First-principles data

1. indium sulfide (Pbam), bromine on the sulfur site (Br<sub>S</sub>) (site 2 of 3), on 1 of 24 sublattice sites: HSE06+D3(BJ) (remark: doubtful: it includes the strain energy of another functional's geometry) substitution energy 1.03 eV
2. LiCl<sub>2</sub> (P-1): DFT-PBEsol cell length a 4.061 Å, b lattice parameter 4.155 Å, lattice parameter c 9.322 Å
3. LaPtAuAl<sub>2</sub>, (100) slab, thickness ≈ 9 Å, indices referred to the ordered cell, Ga substituted for the outermost Al: HSEsol mean density of states in a window of roughly ±0.2 eV centred on E<sub>F</sub> 0.486 states/eV per atom
4. InAl<sub>3</sub>N<sub>4</sub> (Amm2), neutral aluminum vacancy defect (Vac<sub>Al</sub>) (site 2 of 2), 32-atom host supercell, chemical potentials taken from the elemental phases: DFT-PBEsol energy of formation 8.91 eV
5. BaAg<sub>3</sub>In<sub>4</sub> (P4/mmm): DFT (LDA) mean density of states in a window of roughly ±0.4 eV centred on E<sub>F</sub> 0.432 states/eV per atom
6. KMgSbBr<sub>5</sub>Cl (P1): DFT-PBEsol E<sub>f</sub> -1.34 eV atom⁻¹
7. MgCd5S2Se4 (R3), Ga substituting for Cd (next to 1 S and 3 Se), 1 in 10: PET-OMat-S (machine-learned potential) substitution energy 0.64 eV
8. PdAu<sub>4</sub>Ag<sub>3</sub>, (100) slab, ~10 Å thick ({110} of the parent tetragonal lattice): optB88-vdW calculated band-gap energy 0.00 eV
9. GeSi<sub>3</sub>C<sub>3</sub>Sn (010) (Amm2), thickness t = 17.2 Å: DFT-r2SCAN E<sub>surf</sub> 1.52 J/m²
10. Y<sub>2</sub>GaTe (Cmcm): PET-OMat-S (machine-learned potential) bulk modulus 62 GPa
11. WAs2 (C2/m), Ga substituting for W, 1 in 12: DFT-r2SCAN cell length a 9.150 Å, b lattice parameter 3.457 Å, lattice parameter c 7.606 Å, average distance from the dopant site to its 11 nearest neighbors 2.916 Å, atomic volume change ΔΩ/Ω<sub>0</sub> 1.786 %
12. copper(II) tantalate (001) (P-1), thickness t = 17.8 Å: DFT-PBEsol (remark: not the ground state) largest single-site spin moment (m<sub>max</sub>) 0.620 Bohr magnetons
13. La<sub>2</sub>Pd<sub>6</sub>Sn (10-11) (P-3m1), thickness t = 15.4 Å: mBEEF mean density of states in a window of roughly ±0.2 eV centred on E<sub>F</sub> 0.516 states/eV per atom
14. TiPdNi<sub>4</sub> (F-43m), indium on the palladium site (In<sub>Pd</sub>), on 1 of 4 sublattice sites: AM05 mean density of states in a window of roughly ±0.4 eV centred on E<sub>F</sub> 0.964 states/eV per atom
15. Sc<sub>4</sub>Ru<sub>2</sub>NiGa (R-3m), neutral antisite scandium on the nickel sublattice (Sc<sub>Ni</sub>), simulation box of 32 atoms: HSE03 mean density of states in a window of roughly ±0.4 eV centred on E<sub>F</sub> 0.448 states/eV per atom
16. Pt<sub>2</sub>AgGa<sub>2</sub> (100) (P4/mbm), thickness t = 3.7 Å: DFT-r2SCAN mean NN distance 2.593 Å, vertical distance between the film's topmost and bottommost nuclei 2.124 Å, closest atom–atom distance 2.562 Å
17. Sn<sub>2</sub>Se<sub>3</sub>Te (Pm), germanium on the tin site (Ge<sub>Sn</sub>) (next to 5 Se and 1 Te), on 1 of 8 sublattice sites: r²SCAN+D3(BJ) substitution energy 1.00 eV
18. Ca<sub>2</sub>VN<sub>3</sub> (Cmc2<sub>1</sub>), neutral native nitrogen interstitial (N<sub>i</sub>), simulation box of 36 atoms: HSE12s calculated largest energy gap near the Fermi level 2.391 eV, calculated energy separation between the highest filled and lowest empty states 2.391 eV, total magnetic moment per cell 1 Bohr magnetons, largest single-site spin moment (m<sub>max</sub>) 0.284 Bohr magnetons
19. Ta<sub>2</sub>MoAlN<sub>2</sub> (P4/nmm), zinc on the aluminum site (Zn<sub>Al</sub>), on 1 of 8 sublattice sites: MACE-MPA-0 (machine-learned potential) substitution energy 0.54 eV
20. LaCoAl (Pbcm), (100) surface, 11.1 Å film: DFT-HSE06 workfunction 2.23 eV
21. RhGaSe<sub>3</sub> (P2<sub>1</sub>/m), two-dimensional crystal, N = 3 layers: HSE06+D3 mean NN distance 2.411 Å, z<sub>max</sub> − z<sub>min</sub> of the atomic positions 26.49 Å, average layer-to-layer distance 9.805 Å
22. TiTaNi<sub>2</sub>Si<sub>2</sub> (Amm2), neutral silicon vacancy defect (Vac<sub>Si</sub>) (10-fold site), 24-atom host supercell, chemical potentials taken from the elemental phases: DFT-r2SCAN energy of formation 2.01 eV
23. Ti<sub>2</sub>ZnGe<sub>3</sub> (010) (Amm2), thickness t = 5.5 Å: AM05 (remark: doubtful: the cells may differ in a second way, such as a distortion that only some of them made, so their differences needn't come from the stated change) workfunction 4.07 eV
24. In<sub>4</sub>Al<sub>7</sub>GeP<sub>12</sub> (P1), middle dopant pair: DFT-PBEsol (remark: doubtful: the reference from which the result counts may be unsound) energy of the pair relative to the two isolated defects -0.165 eV